Compound  Space group  System  Functional  Remark  Result
rutile vanadium dioxide(100) slab  P4_2/mnm  9.2 Å slab  PBE+U  doubtful: the cells may be in different spin or electronic states, so their differences needn't come from the stated change  near-Fermi-level density of states (DOS, window half-width ≈ 0.2 eV) 0.254 states/eV per atom
Fe3C2  I4/mmm  (110) surface, 6.0 Å film  DFT-PBE  -  magnetic moment per atom 0.76 μB/atom
delta′-dititanium nitride(001) slab  -  8.8 Å slab  DFT-PBEsol  -  near-Fermi-level density of states (DOS, window half-width ≈ 0.2 eV) 0.566 states/eV per atom
Ag2CO3  P21/m  (001) surface, 5.0 Å film  LAK  doubtful: it includes the strain energy of another functional's geometry  E_surf 0.56 J/m^2
MgZnSe2  P3m1  -  DFT-PBE  -  stiffness matrix element C13 31.49 GPa; stiffness matrix element C33 91.26 GPa; stiffness matrix element C44 16.45 GPa
PtNiGe2(010) slab  Pmc2_1  18.2 Å slab  DFT-PBEsol  doubtful: it includes the strain energy of another functional's geometry  E_surf 1.98 J/m^2
ScInGa2N4  Pm  -  RPBE  doubtful: it includes the strain energy of another functional's geometry  formation enthalpy -0.45 eV atom⁻¹
SnSSe  P2/m  free-standing 2D crystal, 1 ML  PBEsol+D3  -  IP 6.06 eV
Ta3Al5  P4/mmm  neutral Ta vacancy defect (site 1 of 3), cell size N_atoms = 32  DFT-r2SCAN  -  mean outward displacement of first-shell atoms from the defect site -0.017 angstrom; largest displacement magnitude among host-lattice atoms 0.073 angstrom
ZrTi2N3(001) slab  Immm  13.9 Å slab  DFT-PBE  -  mean nearest-neighbor separation 2.113 angstrom; separation of the film's two opposite outermost atomic planes 12.34 angstrom; minimum nearest-neighbour distance 2.020 angstrom
TaMo4  Fmmm  -  EAM (force field)  -  mean atomic volume 16.0 Å³/atom
IrRu3Se8  R-3  -  DFT (LDA)  doubtful: it includes the strain energy of another functional's geometry  formation enthalpy -0.47 eV atom⁻¹
SnSi7  P-43m  -  DFT-r2SCAN  -  a 5.577 angstrom
ScInGa2O6  R3  neutral Ga vacancy defect (site 2 of 2), cell size N_atoms = 40  SCAN  -  cell spin magnetic moment 3 Bohr magnetons; highest spin moment of any atom 0.544 Bohr magnetons
GaAl2As3  -  (010) slab, parent-cubic {110} orientation, thickness of about 12 Å, with replacement of the outermost arsenic by phosphorus  HSE06@PBE  -  IP 5.66 eV
Ga2S2Te  I41md  As substituting for Te, 25% As  DFT-r2SCAN  -  computed largest gap near EF 1.158 eV; computed ε(lowest unoccupied) − ε(highest occupied) 0.869 eV